Simulation summary

transition-state theory on optB88-vdW//r2SCAN+rVV10 predicts that the reaction phenol → OPh* + H* (by O-H scission) on bare Mo(110) (1.12 nm² cell, gas at 10 Pa) (remark: r2SCAN+rVV10 missed its lab check on sticking probabilities) has a log10 of the net rate per site in s⁻¹ at 150 °C, for this reaction in the absence of competing ones of 4.4, a log10 of the net rate per site in s⁻¹ at 250 °C, for this reaction in the absence of competing ones of 4.4, a log10 of the net rate per site in s⁻¹ at 350 °C, for this reaction in the absence of competing ones of 4.3 and a log10 of the net rate per site in s⁻¹ at 450 °C, for this reaction in the absence of competing ones of 4.3.

transition-state theory on rev-vdW-DF2//r2SCAN+rVV10 gives the reaction [CH2O3S]H* + RuO4 → [CH2O3S]ORuO2(OH)* at a full inhibitor layer of methanesulfonic acid (bound by MeSO3H + OH* → CH3SO3* + H2O; 0.7 per nm²) on SiOCH model surface of methylated a-SiO2 (2.8 Si-CH3/nm², 1.4 OH/nm²) (1.45 nm² cell, gas at 10 Pa) (remark: not checked against measurements; an unconfirmed saddle; one patch of a glass that a learned potential made; the slab may have a lower form; with estimated vibrations) a log10 of the net rate per site in s⁻¹ at 150 °C, for this reaction in the absence of competing ones of -13.1, a log10 of the net rate per site in s⁻¹ at 250 °C, for this reaction in the absence of competing ones of -10.6 and a log10 of the net rate per site in s⁻¹ at 350 °C, for this reaction in the absence of competing ones of -9.3.

transition-state theory on rev-vdW-DF2//r2SCAN+rVV10 gives the reaction Ru(dmbd)(CO)3 → Ru(CO)3* + dmbd* (Ru(dmbd)(CO)3 = tricarbonyl(2,3-dimethylbutadiene)ruthenium) at a full inhibitor layer of aniline (bound by aniline → C6H6N* + ½ H2; 4.5 per nm²) on TiN(100) (clean surface) (1.78 nm² cell, gas at 10 Pa) (remark: not checked against measurements; from a constrained structure, not a true saddle; its electronic state is in doubt; the final products' energy is unknown; the inhibitors move aside, over an unknown barrier; with estimated vibrations) a log10 of the net rate per site in s⁻¹ at 150 °C, for this reaction in the absence of competing ones of -73.3, a log10 of the net rate per site in s⁻¹ at 250 °C, for this reaction in the absence of competing ones of -59.9 and a log10 of the net rate per site in s⁻¹ at 350 °C, for this reaction in the absence of competing ones of -50.8.

transition-state theory on rev-vdW-DF2//r2SCAN+rVV10 gives the reaction [C2H3O2]* + HfCl4 → Cl* + [C2H3O2]HfCl3 at a full inhibitor layer of acetic acid (bound by AcOH + NH2* → C2H3O2* + NH3; 4.3 per nm²) on amorphous Si3N4 with 4.3 NH2 and 4.3 NH per nm² (1.16 nm² cell, gas at 10 Pa) (remark: not checked against measurements; its edge-sharing tetrahedra may be unusually reactive; one patch of a glass that a learned potential made; the slab has a lower form; with estimated vibrations) a log10 of the net rate per site in s⁻¹ at 150 °C, for this reaction in the absence of competing ones of -19.4, a log10 of the net rate per site in s⁻¹ at 250 °C, for this reaction in the absence of competing ones of -13.3 and a log10 of the net rate per site in s⁻¹ at 350 °C, for this reaction in the absence of competing ones of -10.5.

transition-state theory on optB88-vdW//r2SCAN+rVV10 predicts that the reaction [C6H5N]H* + Ta(NtBu)(NMe2)3 → [C6H5N]Ta(NtBu)(NMe2)2* + HNMe2 (Ta(NtBu)(NMe2)3 = (tert-butylimido)tris(dimethylamido)tantalum) at a full inhibitor layer of aniline (bound by aniline → C6H6N* + ½ H2; 2.0 per nm²) on W(110) (clean surface) (1.48 nm² cell, gas at 10 Pa) (remark: not checked against measurements; with estimated vibrations) has a log10 of the net rate per site in s⁻¹ at 150 °C, for this reaction in the absence of competing ones of -2.4, a log10 of the net rate per site in s⁻¹ at 250 °C, for this reaction in the absence of competing ones of -3.2 and a log10 of the net rate per site in s⁻¹ at 350 °C, for this reaction in the absence of competing ones of -3.8.

transition-state theory on rev-vdW-DF2//r2SCAN+rVV10 gives the reaction Hf(NMe2)4 → Hf(NMe2)3* + NMe2* (Hf(NMe2)4 = tetrakis(dimethylamido)hafnium) at a full inhibitor layer of 3-hexyne (bound by hexyne → C6H9* + ½ H2; 3.2 per nm²), less one molecule per cell, on bare Ru(0001) (1.57 nm² cell, gas at 10 Pa) (remark: not checked against measurements; from a constrained structure, not a true saddle; the final products' energy is unknown; with estimated vibrations) a log10 of the net rate per site in s⁻¹ at 150 °C, for this reaction in the absence of competing ones of -25.6, a log10 of the net rate per site in s⁻¹ at 250 °C, for this reaction in the absence of competing ones of -22.0 and a log10 of the net rate per site in s⁻¹ at 350 °C, for this reaction in the absence of competing ones of -19.5.

transition-state theory on optB88-vdW//r2SCAN+rVV10 predicts that the reaction O-H* + HfCp2Cl2 → O-Hf(C5H5)2Cl* + HCl (HfCp2Cl2 = dichlorobis(cyclopentadienyl)hafnium) on a-Ta2O5 (4.7 OH/nm²) (1.27 nm² cell, gas at 10 Pa) (remark: r2SCAN+rVV10 missed its lab check on sticking probabilities; one patch of a glass that a learned potential made; the slab has a lower form; with estimated vibrations) has a log10 of the net rate per site in s⁻¹ at 150 °C, for this reaction in the absence of competing ones of 3.9, a log10 of the net rate per site in s⁻¹ at 250 °C, for this reaction in the absence of competing ones of 4.0, a log10 of the net rate per site in s⁻¹ at 350 °C, for this reaction in the absence of competing ones of 3.8 and a log10 of the net rate per site in s⁻¹ at 450 °C, for this reaction in the absence of competing ones of 3.2.

transition-state theory on ωB97M-V//r2SCAN+rVV10 predicts that the reaction O-H* + Ru(EtCp)(NC4H4) → O-Ru(NC4H4)* + EtCpH (Ru(EtCp)(NC4H4) = (ethylcyclopentadienyl)(pyrrolyl)ruthenium) on a-HfO2 (6.7 OH/nm²) (1.19 nm² cell, gas at 10 Pa) (remark: r2SCAN+rVV10 missed its lab check on sticking probabilities; one patch of a glass that a learned potential made; with estimated vibrations) has a log10 of the net rate per site in s⁻¹ at 150 °C, for this reaction in the absence of competing ones of -21.3, a log10 of the net rate per site in s⁻¹ at 250 °C, for this reaction in the absence of competing ones of -14.9, a log10 of the net rate per site in s⁻¹ at 350 °C, for this reaction in the absence of competing ones of -10.5 and a log10 of the net rate per site in s⁻¹ at 450 °C, for this reaction in the absence of competing ones of -8.6.

transition-state theory on rev-vdW-DF2//r2SCAN+rVV10 predicts that the reaction O-H* + MoOCl4 → O-MoOCl3* + HCl on amorphous WO3 with 4.1 OH per nm² (a model of tungsten's native oxide) (1.46 nm² cell, gas at 10 Pa) (remark: this method missed its lab check on sticking probabilities; a lower path may exist; one patch of a glass that a learned potential made; the saddle may be that of another motion) has a log10 of the net rate per site in s⁻¹ at 150 °C, for this reaction in the absence of competing ones of 0.5, a log10 of the net rate per site in s⁻¹ at 250 °C, for this reaction in the absence of competing ones of 0.4, a log10 of the net rate per site in s⁻¹ at 350 °C, for this reaction in the absence of competing ones of 0.4 and a log10 of the net rate per site in s⁻¹ at 450 °C, for this reaction in the absence of competing ones of 0.4.

transition-state theory on optB88-vdW//r2SCAN+rVV10 predicts that the reaction OH* + BuNH2 → C4H10N* + H2O (BuNH2 = butylamine) on a-Al2O3 (7.2 OH/nm²) (1.11 nm² cell, gas at 10 Pa) (remark: r2SCAN+rVV10 missed its lab check on sticking probabilities; one patch of a glass that a learned potential made; the slab has a lower form) has a log10 of the net rate per site in s⁻¹ at 150 °C, for this reaction in the absence of competing ones of -6.6, a log10 of the net rate per site in s⁻¹ at 250 °C, for this reaction in the absence of competing ones of -2.4, a log10 of the net rate per site in s⁻¹ at 350 °C, for this reaction in the absence of competing ones of -0.5 and a log10 of the net rate per site in s⁻¹ at 450 °C, for this reaction in the absence of competing ones of -0.4.

transition-state theory on r2SCAN+rVV10 predicts that the reaction [C4H9S]* + Ru(tmm)(CO)3 → [C4H9S]Ru(tmm)(CO)2* + CO (Ru(tmm)(CO)3 = tricarbonyl(trimethylenemethane)ruthenium) at a full inhibitor layer of butanethiol (bound by BuSH + OH* → C4H9S* + H2O; 5.2 per nm²), less one molecule per cell, on a-InGaZnO4 (6.9 OH/nm²) (1.16 nm² cell, gas at 10 Pa) (remark: not checked against measurements; an unconfirmed saddle; one patch of a glass that a learned potential made; the separated products may be too high; the slab has a lower form; with estimated vibrations) has a log10 of the net rate per site in s⁻¹ at 150 °C, for this reaction in the absence of competing ones of -21.3, a log10 of the net rate per site in s⁻¹ at 250 °C, for this reaction in the absence of competing ones of -17.4 and a log10 of the net rate per site in s⁻¹ at 350 °C, for this reaction in the absence of competing ones of -14.7.

transition-state theory on HSE06-D3(BJ)//r2SCAN+rVV10 predicts that the reaction [C4H10O3P]H* + Hf(NMe2)4 → [C4H10O3P]Hf(NMe2)3* + HNMe2 (Hf(NMe2)4 = tetrakis(dimethylamido)hafnium) at a full inhibitor layer of butylphosphonic acid (bound by BuPO3H2 + OH* → PC4H10O3* + H2O; 4.5 per nm²) on hydroxylated monoclinic ZrO2(-111) with 4.5 bridging OH nm⁻² (1.33 nm² cell, gas at 10 Pa) (remark: not checked against measurements; a product has no bond to the surface, and might desorb; an unconfirmed saddle; other bonds change too; the reference layer relaxed to a lower form; the separated products may be too high; with estimated vibrations) has a log10 of the net rate per site in s⁻¹ at 150 °C, for this reaction in the absence of competing ones of -4.3, a log10 of the net rate per site in s⁻¹ at 250 °C, for this reaction in the absence of competing ones of -4.5 and a log10 of the net rate per site in s⁻¹ at 350 °C, for this reaction in the absence of competing ones of -4.6.